Ba₂Cd₂Se₃SO₁₆ in P1 by MACE-MPA-0 (machine-learned potential) => atomic volume 15.2 A^3/atom
LaPd3In2 in P63/mmc, neutral In vacancy, 36-atom cell, from the pure elements by HSE06 (remark: doubtful: it includes the strain energy of another functional's geometry) => defect formation energy 2.02 eV
Au7Cu2 in P-62m by r2SCAN => formation energy per atom 0.01 eV per atom
Ga₂SbBi in P-4m2, germanium dopant on a bismuth site, 1-in-8 replacement by HSE06 (remark: doubtful: it includes the strain energy of another functional's geometry) => ΔE_sub 0.30 eV
Pb₂CdS₃ in Cmcm by PBEsol => formation energy per atom -0.53 eV per atom
FeCoNi₄S₈ in I-4m2, neutral cobalt antisite on the nickel site, supercell size: 28 atoms, reference: pure elements by r2SCAN => defect formation energy -0.12 eV
germanium disulfide in I-42d, antimony dopant on a germanium site, 1-in-16 replacement by PBEsol+D3(BJ) => net magnetic moment of the simulation cell (spin only) 1 μ_B, maximum atom-resolved spin moment 0.175 μ_B
SrSc₂Te₄ in P2₁/m, chlorine dopant on a tellurium site (next to 3 Sc), 1-in-16 replacement by SOGGA (remark: doubtful) => net magnetic moment of the simulation cell (spin only) 0.092 μ_B, maximum atom-resolved spin moment 0.020 μ_B
UGe₃ in Pm-3m, (111) facet, 4.8 Å slab by HSE06 => vacuum work function 3.96 eV
L12 Ni₃Sn in Pm-3m, calcium dopant on a nickel site, 16.7% Ca-doped by LDA => average DOS within approximately ±0.4 eV of the Fermi level 0.737 states/eV per atom
KTlCl₂ in Fm-3m, (110) facet, 8.0 Å slab by HSE06 => electron affinity 1.99 eV
InGa₃As₂Sb₂ in Cmm2 by HSE06 => calculated largest gap near EF 0.312 eV, calculated highest occupied to lowest unoccupied eigenvalue gap 0.312 eV
ScNiAlN in P4/nmm, (100) surface, 8.3 Å film by HSE06 => calculated bandgap 0.00 eV
Mn₅Ir in P-62m by r2SCAN => a-axis lattice constant 4.378 Å, lattice constant c 4.002 Å
La₃RhPt₂Sn₃ in P-62m, (10-10) facet, 19.7 Å slab by PBEsol => average DOS within approximately ±0.2 eV of the Fermi level 0.458 states/eV per atom
Ni₃Bi₂Se₂ in I2₁3, neutral vacancy on the nickel sublattice, calculated in a cell of 28 atoms by rMS-RPBEl => average DOS within approximately ±0.4 eV of the Fermi level 0.349 states/eV per atom